Calculated properties

- the reactant complex of the gas-phase oxidative addition RhCl3 + HI → RhHCl3I, singlet: ωB97M-V//ωB97X-D3(BJ) (remark: not checked against measurements; a ground state's spin is unsure) relative enthalpy ΔH at 298 K (isolated reactants taken as zero) -53.5 kJ mol⁻¹
- reactant complex of the gas-phase abstraction Ni(acac)2 + H → Ni(CH3C(O)CHC(CH2)O)(acac) + H2, quartet; acac: acetylacetonate: PBE0-D3(BJ)//ωB97X-D3(BJ) (remark: not checked against measurements; a ground state's spin is unsure) relative enthalpy ΔH at 298 K (isolated reactants taken as zero) -2.4 kJ mol⁻¹
- product complex of the gas-phase protolysis CoCp(CO)2 + CH3OH → Co(CH3O)(CO)2 + CpH, S = 0: PW6B95-D3(BJ)//ωB97X-D3(BJ) (remark: not checked against measurements) relative enthalpy ΔH at 298 K (isolated reactants taken as zero) 119.2 kJ mol⁻¹
- intermediate of the gas-phase ligand exchange Ru(Me-amd)2(CO)2 + BH3 → RuH(Me-amd)(CO)2 + BH2N(C(CH3)(NCH3))(CH3), singlet, with both the old and the new bonds; Me-amd: N,N'-dimethylacetamidinate: PW6B95-D3(BJ)//ωB97X-D3(BJ) (remark: not checked against measurements) relative enthalpy ΔH at 298 K (isolated reactants taken as zero) -196.4 kJ mol⁻¹
- product complex of the gas-phase protolysis Co(acac)2 + HCl → Co(acac)Cl + Hacac, quartet; Hacac: acetylacetone (enol), acac: acetylacetonate: PBE0-D3(BJ)//ωB97X-D3(BJ) (remark: not checked against measurements) relative enthalpy ΔH at 298 K (isolated reactants taken as zero) -57.3 kJ mol⁻¹
- reactant complex of the gas-phase oxidative addition Rh(acac)(CO) + HI → RhH(acac)I(CO), singlet; acac: acetylacetonate: r²SCAN-D4//ωB97X-D3(BJ) (remark: not checked against measurements) relative enthalpy ΔH at 298 K (isolated reactants taken as zero) -96.3 kJ mol⁻¹
- reactant complex for gas-phase abstraction from Ga(C<sub>2</sub>H<sub>5</sub>)<sub>3</sub> by OH to give Ga(CH<sub>3</sub>CH)(C<sub>2</sub>H<sub>5</sub>)<sub>2</sub> and H<sub>2</sub>O, S = 1/2: ωB97M-V//ωB97X-D3(BJ) (remark: not checked against measurements) relative enthalpy ΔH at 298 K (isolated reactants taken as zero) -190.4 kJ mol⁻¹
- gas-phase MoF<sub>6</sub>···Al(CH<sub>3</sub>)<sub>3</sub> adduct formed prior to ligand exchange to Mo(CH<sub>3</sub>)F<sub>5</sub> and Al(CH<sub>3</sub>)<sub>2</sub>F, S = 0: ωB97M-V//ωB97X-D3(BJ) (remark: not checked against measurements) relative enthalpy ΔH at 298 K (isolated reactants taken as zero) -18.2 kJ mol⁻¹
- the product complex of the gas-phase silylation InCl3 + Si2H6 → In(SiH3)Cl2 + SiH3Cl, singlet: PW6B95-D3(BJ)//ωB97X-D3(BJ) (remark: not checked against measurements) relative enthalpy ΔH at 298 K (isolated reactants taken as zero) -68.5 kJ mol⁻¹
- intermediate in the gas-phase formation of IrH<sub>2</sub>(CH<sub>2</sub>CHCH<sub>2</sub>)(CO)<sub>2</sub> from Ir(CH<sub>2</sub>CHCH<sub>2</sub>)(CO)<sub>2</sub> and H<sub>2</sub> via oxidative addition, singlet, with both the reactant and the product bonds: PBE0-D3(BJ)//ωB97X-D3(BJ) (remark: not checked against measurements) relative enthalpy ΔH at 298 K (isolated reactants taken as zero) 19.5 kJ mol⁻¹
- the reactant complex of the gas-phase reaction WCl5 + Si(CH3)(OSiH3)3 → W(CH3)Cl4 + SiCl(OSiH3)3, doublet; second reactant: a molecular model of a methyl; surface modeled: a low-k organosilicate: PW6B95-D3(BJ)//ωB97X-D3(BJ) (remark: not checked against measurements; strong spin-orbit coupling is left out) relative enthalpy ΔH at 298 K (isolated reactants taken as zero) -56.3 kJ mol⁻¹
- product complex of the gas-phase reaction Ru(dmpd)2 + Si(NH2)4 → Ru(NHSi(NH2)3)(dmpd) + Hdmpd, singlet; second reactant: a molecular model of an amino group; surface modeled: silicon nitride; Hdmpd: 2,4-dimethyl-1,3-pentadiene, dmpd: 2,4-dimethylpentadienyl: PBE0-D3(BJ)//ωB97X-D3(BJ) (remark: not checked against measurements) relative enthalpy ΔH at 298 K (isolated reactants taken as zero) 64.9 kJ mol⁻¹